Computed values

RuCo (R-3m, No. 166) was studied in vdW-DF (remark: not the ground state; doubtful: it includes the strain energy of another functional's geometry), where its relative energy vs. the Pm polymorph equals 17.85 meV atom⁻¹.

Na2TaNbO6 (Pmm2, No. 25) was studied in GGA-PBEsol, where its relative energy vs. the Pm polymorph equals 0.30 meV atom⁻¹.

RhCo (R-3m) was studied in GGA-PBE (remark: doubtful: it includes the strain energy of another functional's geometry), where its relative energy vs. the Pm polymorph equals 6.34 meV atom⁻¹.

In3GaN4 (P3m1, No. 156) was studied in MACE-MPA-0+D3(BJ) (machine-learned potential), where its relative energy vs. the Pm polymorph equals 19.39 meV atom⁻¹.

2H-carborundum was studied in SCAN (remark: doubtful: it includes the strain energy of another functional's geometry), where its relative energy vs. the Pm polymorph equals -993.7 meV atom⁻¹.

cubic barium metatitanate (Pm-3m, No. 221) was studied in SevenNet-0 (machine-learned potential), where its relative energy vs. the Pm polymorph equals 13.27 meV atom⁻¹.

Ge2Si (I4/mmm, No. 139) was studied in PET-MAD-S 1.6 (machine-learned potential), where its relative energy vs. the Pm polymorph equals 614.8 meV atom⁻¹.

Within rSCAN, zinc blende germanium carbide (remark: doubtful: it includes the strain energy of another functional's geometry) is found to have a relative energy vs. the Pm polymorph of -461.3 meV atom⁻¹.